Relaxed structures from a DFT study of these cases:
- an O vacancy with added F near the interface of SiO2 on GaN(1-100)
- an O vacancy near the interface of SiO2 on GaN(1-100)

They can include metastable forms and reference structures, such as a clean host or a free molecule. Learned potentials proposed many of the starting structures, and made any amorphous part.

A periodic cell (FGa80H4N80O70Si35, charge -1), relaxed in r2SCAN:
270
Lattice="12.7344 0 0 0 10.3688 0 -0.7418 0.9081 25.2844" pbc="T T T"
N 10.912 4.678 0.406
Ga 10.933 2.706 0.571
N 4.591 4.841 0.629
Ga 10.965 7.917 0.629
Ga 1.426 8.047 0.612
N 10.895 9.868 0.641
N 1.5 10.039 0.613
Ga 1.431 2.796 0.694
N 7.728 4.599 0.693
N 1.42 4.747 0.671
Ga 7.767 8.008 0.687
Ga 4.621 2.885 0.804
Ga 4.58 8.062 0.812
N 4.656 10.015 0.839
Ga 7.762 2.688 0.935
N 7.729 9.975 0.907
Ga 12.548 0.229 1.49
Ga 9.36 5.348 1.525
Ga 12.495 5.416 1.454
N 12.537 2.18 1.574
Ga 6.193 5.422 1.644
Ga 2.99 5.483 1.594
N 9.371 7.298 1.619
N 12.577 7.367 1.586
Ga 9.386 0.196 1.706
Ga 3.018 0.283 1.698
N 9.436 2.142 1.72
N 3.012 2.234 1.69
N 2.95 7.423 1.686
N 6.189 7.365 1.69
Ga 6.184 0.263 1.839
N 6.143 2.201 1.834
N 12.521 4.782 3.344
Ga 12.528 2.82 3.409
N 2.988 4.811 3.438
N 9.364 4.768 3.411
Ga 12.549 8.002 3.417
N 12.548 9.967 3.376
Ga 9.394 2.815 3.509
Ga 2.988 2.855 3.505
N 6.169 4.8 3.493
Ga 2.961 8.025 3.508
Ga 6.181 7.996 3.523
Ga 9.372 7.964 3.453
N 9.374 9.922 3.52
N 2.987 9.982 3.508
Ga 6.172 2.851 3.605
N 6.17 9.946 3.616
Ga 1.365 5.428 4.335
Ga 10.96 5.415 4.337
Ga 1.369 0.249 4.37
Ga 7.795 0.224 4.449
Ga 10.981 0.219 4.376
N 1.374 2.205 4.379
N 7.798 2.184 4.447
N 10.981 2.176 4.411
Ga 4.565 5.443 4.399
Ga 7.788 5.419 4.383
N 1.371 7.379 4.415
N 4.561 7.388 4.429
N 7.785 7.363 4.42
N 10.975 7.365 4.388
Ga 4.561 0.248 4.459
N 4.559 2.203 4.46
Ga 1.372 2.837 6.216
Ga 10.951 2.83 6.233
N 1.371 4.793 6.19
N 4.569 4.797 6.239
N 7.773 4.785 6.23
N 10.944 4.786 6.196
Ga 1.378 8.019 6.249
Ga 10.965 8.008 6.23
N 1.376 9.975 6.214
N 10.96 9.962 6.222
Ga 4.565 2.844 6.274
Ga 7.781 2.831 6.268
Ga 4.558 8.019 6.268
Ga 7.771 8.009 6.256
N 4.556 9.969 6.277
N 7.772 9.961 6.276
N 2.96 2.198 7.144
Ga 2.959 5.435 7.134
Ga 12.523 5.428 7.144
N -0.206 2.193 7.155
N 6.175 2.197 7.164
N 9.368 2.193 7.185
Ga 6.176 5.429 7.15
Ga 9.366 5.422 7.153
N -0.192 7.38 7.204
N 2.961 7.387 7.2
N 6.16 7.379 7.168
N 9.376 7.374 7.159
Ga -0.199 10.607 7.157
Ga 2.956 10.612 7.161
Ga 6.162 10.608 7.161
Ga 9.374 10.605 7.159
Ga -0.224 2.84 8.981
Ga 2.962 2.839 8.967
Ga 6.171 2.842 8.993
Ga 9.346 2.837 9.024
N -0.223 4.796 8.987
N 2.956 4.797 8.967
N 6.176 4.795 8.991
N 9.354 4.788 8.997
Ga 6.145 8.018 9.007
Ga 9.371 8.019 8.992
N -0.208 9.969 8.99
N 2.954 9.973 8.989
N 6.147 9.967 8.982
N 9.354 9.974 8.991
Ga -0.182 8.02 9.058
Ga 2.955 8.028 9.056
N 1.369 2.181 9.856
N 4.568 2.187 9.861
N 10.935 2.206 9.944
Ga 4.561 5.442 9.873
Ga 7.771 5.409 9.944
Ga 1.369 5.46 9.901
N 7.764 7.361 9.864
Ga 1.377 10.585 9.936
Ga 4.55 10.595 9.906
Ga 7.737 10.627 9.877
Ga 10.945 10.614 9.915
N 7.744 2.215 9.955
Ga 10.929 5.418 9.956
N 4.549 7.392 9.976
N 10.952 7.373 9.956
N 1.398 7.405 10.076
Ga 1.369 2.877 11.635
Ga 4.551 2.847 11.664
N 1.351 4.838 11.706
N 4.56 4.803 11.673
Ga 7.76 8.035 11.653
N 4.521 9.959 11.722
N 7.711 9.981 11.673
N 10.94 9.963 11.729
Ga 7.709 2.839 11.823
Ga 10.936 2.858 11.785
N 7.785 4.781 11.805
N 10.899 4.806 11.807
Ga 4.561 8.024 11.847
Ga 10.945 8.014 11.783
N 1.374 9.94 11.757
Ga 1.4 8.019 12.02
N 2.944 2.232 12.509
N -0.169 2.161 12.614
N 9.333 2.153 12.648
Ga 2.974 5.412 12.639
N 6.232 7.333 12.613
Ga 9.315 10.588 12.598
N 6.084 2.139 12.72
Ga -0.219 5.39 12.747
Ga 6.14 5.376 12.663
N 9.306 7.432 12.655
Ga 6.123 10.546 12.669
Ga -0.21 10.561 12.7
Ga 2.952 10.622 12.715
Ga 9.338 5.45 12.835
N -0.256 7.34 12.913
N 3.075 7.362 13.091
H 9.365 2.422 13.635
O 2.896 4.451 14.141
Si 0.032 2.789 14.246
Si 2.89 2.865 14.157
O -0.155 4.375 14.246
O 5.991 4.397 14.186
O 6.055 9.536 14.187
O 9.12 9.786 14.19
H 2.872 10.299 14.19
Si 5.756 2.824 14.339
Si 6.337 7.965 14.267
Si 9.189 8.191 14.268
O -0.239 9.635 14.274
Si 12.132 8.096 14.53
O 9.491 5.085 14.609
O 1.501 2.307 14.773
O 4.263 2.346 14.813
O 5.167 7.075 14.942
Si 3.581 7.461 14.886
O 7.798 7.601 14.888
O 10.583 7.782 14.942
O 11.62 2.002 15.052
O 6.655 2.104 15.431
O 3.595 8.91 15.638
O 2.795 6.429 15.84
O 0.132 7.401 15.772
Si 9.356 4.762 16.194
O 7.934 4.057 16.433
Si 11.375 2.368 16.615
O 10.461 3.67 16.649
Si 7.293 2.648 16.818
O 8.247 1.413 17.133
Si 3.805 9.182 17.246
O 0.072 2.727 17.265
O 9.449 5.944 17.278
O 10.789 1.082 17.365
Si 0 7.585 17.404
Si 2.706 6.425 17.48
O 0.294 9.164 17.612
O 2.681 10.286 17.617
O 1.167 6.588 17.94
O 3.547 7.73 17.939
O 5.204 9.669 17.882
O 6.331 2.972 18.057
Si 9.383 1 18.181
O 3.348 5.118 18.168
O 11.379 7.27 18.173
Si 1.357 9.976 18.501
Si 9.966 6.621 18.677
O 9.186 9.899 18.697
Si 0.405 2.505 18.834
O 0.777 0.965 19.102
O 1.606 3.469 19.188
O 8.835 7.57 19.243
O 9.405 2.172 19.305
O 4.129 2.821 19.29
Si 3.076 4.024 19.344
Si 5.708 2.542 19.479
Si 5.605 9.807 19.491
O 5.947 0.995 19.746
O 11.897 2.922 19.747
O 1.768 8.987 19.688
O 6.841 8.854 19.83
O 10.366 5.58 19.905
Si 8.523 9.086 19.983
Si 10.563 2.319 20.425
O 4.274 9.53 20.414
O 6.308 3.398 20.734
O 3.159 4.634 20.831
Si 2.908 8.757 20.791
O 3.26 7.197 20.867
F 8.187 10.498 20.864
O 10.94 0.853 20.964
O 8.137 5.268 21.182
O 5.474 5.837 21.232
O 9.716 8.781 21.175
Si 9.743 5.034 21.295
O 10.06 3.447 21.47
Si 6.655 4.758 21.534
Si 3.875 5.886 21.513
O -0.532 8.974 21.781
Si 10.791 9.811 21.766
O 2.163 9.168 22.16
O 10.347 5.7 22.697
Si 0.68 9.298 22.8
O 3.483 5.82 23.102
O 0.37 10.88 23.133
O 6.65 4.659 23.171
O 10.584 10.355 23.298
O 2.675 0.904 23.863
O 8.283 6.58 23.943
O 8.264 11.006 23.851
O 5.471 11.069 23.899
Si 9.893 6.432 24.069
O 5.648 6.827 24.143
Si 6.903 5.836 24.235
O 0.634 8.434 24.17
Si 9.81 0.99 24.252
Si 1.139 1.299 24.271
O 10.161 2.558 24.356
O 0.835 2.864 24.377
Si 4.055 6.634 24.36
O 10.482 7.878 24.369
Si 6.914 1.157 24.538
Si 4.079 1.306 24.509
O 3.503 8.116 24.532
H 7.07 8.717 24.466
O 4.133 2.902 24.553
O 7.021 2.73 24.659
H 0.713 5.99 24.987

A periodic cell (FGa80H4N80O70Si35, charge +1), relaxed in r2SCAN:
270
Lattice="12.7344 0 0 0 10.3688 0 -0.7418 0.9081 25.2844" pbc="T T T"
N 10.873 4.672 0.417
Ga 10.89 2.699 0.605
N 4.543 4.807 0.572
Ga 1.381 7.996 0.606
N 1.452 9.984 0.61
Ga 1.388 2.749 0.679
N 7.689 4.561 0.681
N 1.372 4.702 0.662
Ga 10.916 7.897 0.655
Ga 7.722 7.976 0.706
N 10.866 9.851 0.666
Ga 4.574 2.846 0.786
Ga 4.536 8.026 0.82
Ga 7.718 2.65 0.935
N 7.687 9.94 0.949
N 4.596 9.976 0.871
Ga 12.516 0.196 1.506
Ga 9.312 5.32 1.535
Ga 12.462 5.381 1.467
N 12.5 2.147 1.58
Ga 2.95 5.434 1.574
Ga 6.143 5.379 1.623
N 9.328 7.268 1.633
N 12.535 7.331 1.588
Ga 2.963 0.244 1.709
Ga 9.345 0.167 1.733
N 9.39 2.114 1.732
N 2.965 2.195 1.685
N 6.142 7.322 1.693
N 2.904 7.373 1.677
N 6.093 2.168 1.828
Ga 6.131 0.228 1.857
Ga 12.493 2.78 3.415
N 9.325 4.73 3.416
N 12.483 4.742 3.351
N 2.951 4.767 3.427
Ga 12.512 7.962 3.421
N 12.513 9.927 3.389
Ga 2.948 2.813 3.5
Ga 9.352 2.778 3.52
N 6.128 4.759 3.481
Ga 9.333 7.927 3.465
Ga 2.92 7.978 3.501
Ga 6.14 7.953 3.525
N 2.942 9.936 3.518
N 9.339 9.884 3.541
Ga 6.129 2.811 3.6
N 6.128 9.902 3.632
Ga 1.331 5.384 4.33
Ga 10.922 5.374 4.34
Ga 1.332 0.205 4.38
Ga 10.948 0.179 4.385
N 10.944 2.136 4.418
N 1.339 2.161 4.387
Ga 4.526 5.398 4.389
Ga 7.746 5.377 4.378
N 1.333 7.334 4.418
N 4.518 7.342 4.429
N 7.746 7.32 4.425
N 10.938 7.323 4.394
Ga 4.518 0.203 4.463
Ga 7.754 0.183 4.454
N 7.754 2.142 4.451
N 4.518 2.157 4.461
Ga 1.338 2.791 6.216
Ga 10.918 2.785 6.235
N 1.337 4.746 6.193
N 7.741 4.74 6.231
N 10.911 4.74 6.202
N 4.535 4.75 6.239
Ga 1.34 7.971 6.246
Ga 10.929 7.962 6.231
N 1.342 9.927 6.231
N 10.93 9.916 6.236
Ga 4.53 2.797 6.269
Ga 7.746 2.787 6.266
Ga 4.523 7.971 6.262
Ga 7.742 7.964 6.253
N 4.52 9.921 6.29
N 7.739 9.915 6.286
Ga 2.924 5.386 7.125
Ga 6.145 5.38 7.138
Ga 12.489 5.38 7.141
N 2.927 2.148 7.154
N 6.14 2.149 7.169
N 9.335 2.148 7.191
N 12.497 2.146 7.168
Ga 9.334 5.376 7.152
N 2.924 7.338 7.202
N 6.129 7.331 7.163
N 9.344 7.328 7.172
N 12.506 7.332 7.211
Ga 2.922 10.564 7.161
Ga 6.132 10.562 7.154
Ga 9.342 10.561 7.157
Ga 12.502 10.561 7.161
Ga -0.257 2.793 8.983
Ga 2.932 2.793 8.963
Ga 6.15 2.796 8.986
Ga 9.322 2.794 9.02
N -0.255 4.747 8.995
N 2.921 4.748 8.971
N 6.152 4.746 8.99
N 9.33 4.743 9.009
Ga 2.917 7.969 9.043
Ga 6.13 7.965 8.987
Ga 9.347 7.969 8.998
N -0.237 9.917 9.012
N 2.925 9.92 9.013
N 6.127 9.917 8.992
N 9.329 9.925 8.996
Ga -0.226 7.965 9.054
Ga 4.535 5.386 9.848
N 1.346 2.126 9.875
N 4.54 2.132 9.87
Ga 1.332 5.405 9.898
Ga 7.747 5.364 9.939
N 4.528 7.339 9.945
N 7.735 7.315 9.876
Ga 1.337 10.539 9.92
Ga 4.54 10.55 9.872
Ga 7.723 10.583 9.872
Ga 10.908 10.569 9.918
N 7.718 2.169 9.961
N 10.907 2.16 9.958
Ga 10.903 5.372 9.966
N 10.924 7.326 9.988
N 1.353 7.354 10.074
Ga 1.325 2.83 11.64
Ga 4.555 2.805 11.655
N 4.541 4.744 11.658
N 1.311 4.775 11.714
Ga 7.742 7.987 11.659
N 7.7 9.936 11.674
N 10.911 9.911 11.734
Ga 7.704 2.803 11.813
Ga 10.909 2.821 11.789
N 7.763 4.744 11.817
N 10.885 4.767 11.831
Ga 4.545 7.938 11.781
Ga 10.923 7.96 11.819
N 1.352 9.876 11.82
N 4.522 9.896 11.75
Ga 1.342 7.926 11.99
N 2.933 2.147 12.542
Ga 2.946 10.614 12.477
N -0.192 2.119 12.622
Ga 2.946 5.318 12.599
Ga 6.117 5.338 12.65
N 6.192 7.304 12.626
Ga 9.297 10.541 12.617
N 6.071 2.116 12.724
N 9.312 2.107 12.66
N 9.275 7.382 12.682
Ga -0.273 10.537 12.702
Ga 6.147 10.535 12.652
Ga -0.247 5.347 12.796
Ga 9.32 5.404 12.844
N 3.022 7.268 12.916
N -0.267 7.31 13.007
H 9.339 2.383 13.645
O 2.885 4.39 14.136
Si 2.88 2.809 14.193
O 5.909 4.399 14.193
O 6.101 9.557 14.196
O 9.092 9.729 14.209
Si 0.017 2.722 14.262
Si 5.742 2.816 14.334
O -0.145 4.31 14.284
Si 6.286 7.958 14.264
Si 9.152 8.132 14.292
O -0.331 9.671 14.286
O 9.51 5.041 14.622
Si 3.408 7.528 14.639
Si 12.089 8.14 14.622
O 1.494 2.209 14.769
O 4.264 2.272 14.819
O 4.996 7.249 14.934
O 7.734 7.561 14.903
O 11.586 1.925 15.038
O 10.549 7.729 14.982
O 3.175 9.127 14.979
O 6.713 2.16 15.405
O 2.614 6.57 15.662
H 5.637 10.194 15.829
O 0.096 7.746 15.989
Si 9.398 4.731 16.205
O 7.926 4.156 16.509
Si 11.358 2.276 16.603
Si 3.635 9.534 16.562
O 5.081 10.209 16.623
O 10.411 3.555 16.657
Si 7.283 2.724 16.818
O 8.252 1.507 17.166
O 0.068 2.655 17.188
O 2.525 10.53 17.163
O 9.655 5.916 17.277
Si 2.782 6.719 17.299
O 10.772 1.005 17.396
O 3.611 8.122 17.392
Si 0.09 7.826 17.625
O 6.262 2.998 18.008
O 3.515 5.467 18.015
O 1.333 6.854 18.007
O 0.42 9.32 18.145
Si 9.369 1.066 18.208
O 11.459 7.385 18.338
Si 1.669 10.275 18.524
Si 0.527 2.706 18.737
Si 10.1 6.572 18.69
O 1.576 3.898 18.827
O 9.022 10.001 18.779
O 1.161 1.289 19.149
Si 3.071 4.358 19.139
O 4.034 3.07 19.17
O 8.878 7.505 19.208
O 9.466 2.204 19.354
Si 5.565 2.622 19.402
O 5.658 1.023 19.604
O 2.661 9.61 19.588
O 11.996 3.006 19.674
Si 8.571 8.93 19.887
O 10.417 5.59 19.956
O 6.985 9.114 20.213
Si 10.701 2.382 20.399
O 3.082 4.949 20.632
O 6.245 3.372 20.684
O 3.586 7.461 20.744
Si 5.981 10.282 20.729
O 11.06 0.899 20.906
Si 3.196 8.999 20.966
O 8.168 5.153 21.161
O 5.534 5.829 21.17
O 9.482 9.145 21.214
Si 9.779 5.01 21.339
Si 3.942 6.052 21.407
O 4.593 9.748 21.355
O 10.205 3.452 21.494
Si 6.654 4.706 21.514
O 12.064 8.93 21.784
Si 10.781 9.932 21.781
F 6.812 11.068 21.815
O 2.007 9.052 22.037
O 10.343 5.725 22.714
Si 0.591 9.222 22.785
O 3.47 5.935 22.97
O 6.625 4.615 23.145
O 0.338 10.81 23.111
O 10.563 10.466 23.284
O 8.247 6.53 23.917
O 8.239 10.949 23.934
O 2.632 11.176 23.864
O 5.416 10.99 23.985
Si 9.854 6.43 24.096
O 5.622 6.789 24.115
Si 6.869 5.791 24.224
O 0.575 8.367 24.154
Si 9.763 1.007 24.31
Si 1.098 1.229 24.267
Si 4.022 6.634 24.312
O 10.081 2.577 24.38
O 0.792 2.794 24.368
O 10.399 7.901 24.363
Si 4.018 1.244 24.539
O 4.053 2.842 24.541
O 3.483 8.119 24.512
H 7.03 8.677 24.486
Si 6.865 1.108 24.58
O 6.957 2.685 24.659
H 0.658 5.951 24.98

A periodic cell (FGa80H4N80O70Si35, net moment 1 μB), relaxed in r2SCAN:
270
Lattice="12.7344 0 0 0 10.3688 0 -0.7418 0.9081 25.2844" pbc="T T T"
N 10.863 4.7 0.436
Ga 10.86 2.729 0.627
N 4.538 4.783 0.608
Ga 1.357 2.73 0.657
N 7.684 4.584 0.701
N 1.351 4.692 0.673
Ga 10.876 7.926 0.688
Ga 1.317 7.983 0.725
Ga 7.694 7.989 0.704
N 10.796 9.885 0.669
N 1.402 9.954 0.657
Ga 4.546 2.825 0.782
Ga 4.496 8.005 0.802
N 4.566 9.96 0.842
N 7.647 9.957 0.927
Ga 7.686 2.675 0.961
Ga 12.465 0.211 1.526
Ga 12.447 5.393 1.496
N 12.469 2.16 1.584
Ga 2.934 5.422 1.588
Ga 6.13 5.39 1.642
Ga 9.301 5.351 1.557
Ga 2.94 0.24 1.708
Ga 9.293 0.194 1.748
N 9.356 2.138 1.742
N 2.931 2.19 1.678
N 6.112 7.333 1.685
N 9.289 7.296 1.654
N 12.463 7.339 1.662
N 2.883 7.364 1.701
Ga 6.091 0.234 1.845
N 6.058 2.174 1.835
Ga 12.483 2.801 3.425
N 2.946 4.778 3.438
N 9.321 4.758 3.428
N 12.477 4.76 3.371
N 12.489 9.951 3.402
Ga 2.933 2.825 3.497
Ga 9.337 2.808 3.534
N 6.126 4.778 3.49
Ga 2.914 7.994 3.521
Ga 6.124 7.974 3.523
Ga 9.313 7.954 3.486
Ga 12.482 7.988 3.473
N 9.317 9.912 3.546
N 2.934 9.952 3.517
Ga 6.111 2.83 3.606
N 6.115 9.924 3.621
Ga 1.329 5.408 4.346
Ga 1.323 0.23 4.383
Ga 10.928 0.212 4.397
N 1.329 2.184 4.387
N 10.93 2.167 4.42
Ga 4.523 5.42 4.399
Ga 7.739 5.407 4.392
Ga 10.917 5.403 4.359
N 7.725 7.349 4.432
N 1.325 7.359 4.431
N 4.513 7.364 4.436
N 10.911 7.351 4.421
Ga 4.51 0.227 4.466
Ga 7.734 0.213 4.462
N 4.503 2.181 4.46
N 7.739 2.172 4.452
Ga 1.349 2.828 6.221
Ga 10.924 2.824 6.243
N 1.354 4.782 6.2
N 4.551 4.785 6.241
N 7.75 4.777 6.234
N 10.922 4.778 6.211
N 1.351 9.964 6.225
N 10.931 9.956 6.237
Ga 4.538 2.833 6.272
Ga 7.75 2.825 6.272
Ga 1.353 8.009 6.261
Ga 4.533 8.008 6.272
Ga 7.739 8.002 6.264
Ga 10.931 8.003 6.253
N 4.532 9.957 6.284
N 7.742 9.953 6.285
N 2.939 2.191 7.147
Ga 2.946 5.428 7.136
Ga 12.505 5.425 7.147
N 6.149 2.191 7.167
N 9.341 2.19 7.188
N 12.505 2.19 7.159
Ga 6.157 5.423 7.153
Ga 9.342 5.419 7.16
N 2.939 7.379 7.205
N 6.134 7.372 7.175
N 9.343 7.369 7.173
N 12.516 7.376 7.211
Ga 2.935 10.607 7.164
Ga 6.137 10.604 7.167
Ga 9.345 10.603 7.164
Ga 12.511 10.605 7.161
Ga -0.224 2.845 8.98
Ga 2.97 2.843 8.963
Ga 6.174 2.845 8.991
Ga 9.344 2.841 9.024
N -0.219 4.801 8.992
N 2.969 4.8 8.971
N 6.186 4.796 8.994
N 9.356 4.79 9.005
Ga 6.147 8.02 9.007
Ga 9.365 8.023 8.998
N -0.212 9.974 8.992
N 2.956 9.976 8.993
N 6.148 9.969 8.991
N 9.35 9.977 8.996
Ga -0.189 8.027 9.057
Ga 2.955 8.032 9.053
N 1.376 2.19 9.848
N 4.576 2.193 9.863
N 10.936 2.215 9.945
Ga 4.577 5.447 9.873
Ga 1.38 5.471 9.886
N 7.763 7.366 9.874
Ga 1.376 10.597 9.924
Ga 4.553 10.604 9.904
Ga 7.739 10.632 9.883
Ga 10.941 10.624 9.91
N 7.747 2.22 9.96
Ga 7.778 5.414 9.95
Ga 10.933 5.428 9.952
N 4.553 7.396 9.969
N 10.95 7.382 9.963
N 1.395 7.415 10.067
Ga 1.41 2.899 11.614
Ga 4.594 2.861 11.659
N 4.609 4.815 11.679
N 1.387 4.859 11.692
Ga 7.785 8.043 11.659
N 1.387 9.962 11.745
N 4.542 9.974 11.725
N 7.734 9.989 11.681
N 10.953 9.982 11.726
Ga 7.742 2.85 11.822
Ga 10.962 2.875 11.779
N 7.819 4.793 11.818
N 10.931 4.823 11.807
Ga 4.593 8.039 11.819
Ga 10.964 8.035 11.783
Ga 1.415 8.045 11.988
N 2.987 2.259 12.498
N -0.129 2.192 12.593
Ga 3.007 5.425 12.614
N 6.256 7.346 12.618
Ga 9.335 10.601 12.606
N 6.126 2.153 12.731
N 9.365 2.167 12.655
Ga -0.182 5.433 12.718
Ga 6.177 5.384 12.683
N 9.334 7.439 12.669
Ga -0.193 10.594 12.679
Ga 2.966 10.649 12.694
Ga 6.145 10.561 12.664
Ga 9.379 5.459 12.836
N -0.228 7.381 12.921
N 3.098 7.387 13.025
H 9.39 2.441 13.64
Si 2.965 2.89 14.144
O 3.012 4.476 14.127
Si 0.114 2.847 14.199
O -0.049 4.433 14.214
O 6.11 4.402 14.228
O 6.096 9.564 14.193
O 9.159 9.793 14.204
H 2.834 10.373 14.171
Si 6.365 7.991 14.262
Si 9.221 8.196 14.277
O -0.267 9.7 14.267
Si 5.827 2.83 14.353
Si 12.155 8.154 14.53
O 9.576 5.091 14.624
O 1.566 2.359 14.758
O 4.33 2.36 14.82
Si 3.584 7.515 14.776
O 5.167 7.128 14.933
O 7.822 7.616 14.9
O 11.707 2.099 15.044
O 10.618 7.785 14.965
O 6.733 2.1 15.451
O 3.55 8.97 15.52
O 2.764 6.496 15.709
O 0.211 7.563 15.796
Si 9.645 4.707 16.186
O 8.538 3.576 16.455
Si 11.577 2.497 16.602
O 11.039 4.011 16.659
Si 7.396 2.55 16.843
Si 3.906 9.2 17.096
O 10.637 1.355 17.192
O 0.283 2.461 17.312
O 9.436 5.84 17.33
Si 2.823 6.468 17.335
O 8.006 1.176 17.445
Si 0.136 7.635 17.423
O 5.392 9.772 17.474
O 2.818 10.251 17.668
O 3.765 7.722 17.775
O 0.395 9.178 17.842
O 3.411 5.087 17.909
O 1.329 6.661 17.919
O 6.439 3.229 17.957
O 11.51 7.157 18.112
Si 9.429 1.058 18.184
Si 10.162 6.456 18.643
Si 1.564 9.941 18.656
O 9.634 9.928 18.694
Si 0.597 2.433 18.897
Si 5.907 10.028 18.999
O 1.739 3.488 19.21
O 1.03 0.939 19.307
Si 3.136 4.241 19.265
O 9.088 7.481 19.255
O 9.455 2.155 19.38
Si 5.85 2.763 19.398
O 4.299 3.154 19.448
O 7.212 9.228 19.44
O 6.017 1.173 19.477
O 12.008 2.883 19.693
Si 8.781 8.978 19.677
O 2.071 8.941 19.795
O 10.52 5.521 19.941
F 4.733 9.432 19.871
Si 10.682 2.356 20.433
O 3.062 5.225 20.535
O 6.599 3.388 20.694
O 11.03 0.894 20.998
O 8.262 5.319 21.212
O 5.564 5.75 21.152
Si 2.787 8.861 21.231
O 9.258 9.294 21.197
O 3.827 7.64 21.29
Si 9.857 5.047 21.356
O 10.201 3.465 21.503
Si 6.783 4.756 21.537
Si 4.01 6.075 21.506
O 3.454 10.303 21.683
Si 10.605 9.946 21.83
O 11.767 8.815 21.907
O 1.62 8.517 22.262
O 10.408 5.754 22.747
O 3.536 5.73 23.043
Si 0.273 9.008 22.955
O 6.691 4.635 23.156
O 0.243 10.628 23.201
O 10.448 10.491 23.327
O 8.25 6.538 23.922
O 5.368 11.012 23.918
O 8.139 11.048 23.854
O 2.547 11.105 23.882
Si 9.853 6.455 24.116
O 5.608 6.785 24.134
Si 6.874 5.81 24.248
Si 1.011 1.133 24.292
Si 9.66 1.06 24.326
Si 4.009 6.568 24.34
O 9.988 2.627 24.393
O 0.69 2.701 24.366
O 10.31 7.951 24.387
O 0.262 8.224 24.357
Si 3.951 1.22 24.496
O 3.943 2.817 24.526
O 3.412 8.036 24.519
H 7.031 8.691 24.484
Si 6.782 1.147 24.573
O 6.829 2.722 24.686
H 0.624 5.984 25.007
